Calculated properties

Within optB88-vdW//rev-vdW-DF2, adsorbed Ta(CH₃)₃Cl₂ on the aluminum-terminated (110) surface of Al₃Ta already bearing 3.6 CH₃CH(CH₂)CH₃ per square nanometer (1.4 nm² surface supercell) (remark: the same calculation in rev-vdW-DF2 missed its lab check on clean surfaces; it binds differently on the clean surface) is found to have a change in adsorption energy from the clean surface (positive if weaker) of -0.03 eV.
Within PBEsol on HSE06 geometries, titanium-site cobalt in tetragonal SrTiO₃ (No. 140) (charge +1, spin 1, about C1 symmetry, nucleus: Co with 6 O at 1.75 to 1.99 Å, part of the defect and with the most spin) (remark: not checked against measurements; a lower, rearranged state exists; some of the distortion may be the host's own) is found to have a quadrupole coupling eQVzz/h of ⁵⁹Co of 45.8 MHz.
Within optB88-vdW//rev-vdW-DF2, atomic Ir adsorbed on Al/Ir-terminated IrAl(110) precovered with 5.9 AlCl per nm² (1.02 nm² surface supercell) (remark: the same calculation in rev-vdW-DF2 missed its lab check on clean surfaces; an adsorbed state may be short-lived) is found to have a formation energy (against Ir(s)) of -0.63 eV and a change in adsorption energy from the clean surface (positive if weaker) of -2.19 eV.
W(cyclo[CCHCHCHCHCH]) adsorbed on Si-terminated tetragonal WSi2(112) precovered with 14.5 Si per nm² (1.24 nm² surface supercell) was studied in optB88-vdW//rev-vdW-DF2 (remark: the same calculation in rev-vdW-DF2 missed its lab check on clean surfaces; the surface itself rearranges; the layer rearranges into a higher form than its reference, and a lower one may exist; the search may have missed a lower arrangement of the layer), where its formation energy (against W(s), CH4(g) and H2(g)) equals 6.39 eV and its change in adsorption energy from the clean surface (positive if weaker) equals 0.98 eV.